Calculated properties

r²SCAN gives Mn at the Sc site in the (111)-oriented Al₃Sc/TiN coincidence-lattice interface with Ti-terminated TiN (solute coverage 1 atom per 0.87 nm², 1:4 coincidence cell, 0° rotation, TiN strained -3.4% and -3.4%) (remark: not checked against measurements; an idealized interface, with no sites tried inside the TiN; the conductor would break within itself first) an E_seg at the TiN fracture surface vs. a bulk Al₃Sc substitutional site (negative = bound) of 1.26 eV.